{"formula": "IrNi7", "sg": "Fm-3m", "xc": "WC", "net magnetic moment μ [μB/atom]": 0.50}
{"formula": "Sc₂InS", "sg": "R3̄m", "xc": "HSE", "heat of formation [eV per atom]": -1.30}
{"formula": "ZrRuSi", "sg": "P6̄2m", "xc": "LDA", "mean density of states in a window of roughly ±0.2 eV centred on EF [states/eV per atom]": 0.474}
{"formula": "CoIn2Si2", "sg": "C2/m", "xc": "GGA-PBEsol", "heat of formation [eV per atom]": -0.02}
{"formula": "Ge₆SSeTe₄", "sg": "Cm", "xc": "MACE-MPA-0 (machine-learned potential)", "remark": "without LO-TO splitting", "highest-frequency Γ mode without LO–TO splitting [cm-1]": 266}
{"formula": "YCo₂P₂", "sg": "P4/nmm", "xc": "HSE", "mean density of states in a window of roughly ±0.2 eV centred on EF [states/eV per atom]": 0.277, "spin polarization P close to the Fermi level [%]": -5.57, "highest spin magnetic moment among all atomic sites [μB]": 1.067}
{"formula": "PtNi₂Al₄", "sg": "R3̄m", "xc": "GGA-PBEsol", "volume per atom [Å^3/atom]": 15.0}
{"formula": "C6H2B2Cl2S4", "sg": "P-1", "case": "at 2 GPa", "xc": "rVV10", "remark": "doubtful", "hole effective mass (harmonic mean over directions) [m_e]": 0.833}